Calculations on the aqueous-phase Ge–Ge cleavage reaction of GeH$_2$(GeH$_3$)-GeH$_3$ (a cluster model for Ge) with F⁻ (no further explicit waters, etchant at 1 mol/L, direct path with no adduct) with r2SCAN-D4/SMD//B3LYP-D4 (remark: this method missed its lab check; rough, as its top isn't a saddle; with so few waters the barrier may be far off; ωB97M-V's barriers for Ge and SiGe are far above those from measured etch rates) yield a Δ‡G at 25 °C (greatest increase from the reactants or any preceding local minimum) of 57.2 kJ mol⁻¹ and a lg(k/s⁻¹) per bond from Eyring theory at 25 °C and c(etchant) = 1 mol/L of 2.8.
Calculations on the BH$_3$* → BH$_2$* + H* step on an Ir(111) slab with 2.5 Me-amd per nm² already adsorbed (1.61 nm² cell, Me-amd: N,N'-dimethylacetamidinate) with harmonic transition-state theory on RPBE//rev-vdW-DF2 (remark: any barrier to entering the layer is left out; no saddle was found on the path; further bonds break past the saddle) yield a log10(s$_r$) at 300 °C, with s$_r$ the reactive sticking coefficient without blocking by the layer of 0.0.
Calculations on a silicon-for-sulfur substitution (SiS) in ordered GeSe$_{0.25}$S$_{0.75}$ [P$\bar{1}$] (an ordered alloy, on the 2i site with 3 Ge neighbours at a mean 2.44 Å) with r2SCAN+rVV10 with HSE06 band edges (remark: a charge may not be stable; such peaks were too low in GaN) yield an emission peak energy for radiative electron capture in charge state -1 of 0.76 eV.
With harmonic transition-state theory on r2SCAN+rVV10//rev-vdW-DF2, we obtain for the reaction Mo(C6H6)2* → Mo(cyclo[CCHCHCHCHCH])(C6H6)* + H* on Si-terminated tetragonal MoSi2(112) precovered with 1.2 C6H6 per nm² (1.65 nm² cell) (remark: the same calculation in rev-vdW-DF2 missed its lab check on clean surfaces' barriers; an adsorbed state may be short-lived; may be too fast, as any rise to the separated fragments isn't counted) a log10 k$_{fwd}$ (s⁻¹) at 200 °C of 0.8, a log10 k$_{fwd}$ (s⁻¹) at 300 °C of 2.8 and a log10 k$_{fwd}$ (s⁻¹) at 400 °C of 4.2.